Computed values

Q: What does PBEsol give for a kink in a densely packed, square-faceted step of type A on the (111) facet of Pt [Fm-3m] (unreconstructed vicinal (15 13 23) surface, kink spacing 12.5 Å, terrace width 9.1 Å, averaged over Pt atoms with coordination number 10 (cutoff 3.32 Å))?
A: The mean change in its bond lengths from the bulk is 0.7 %.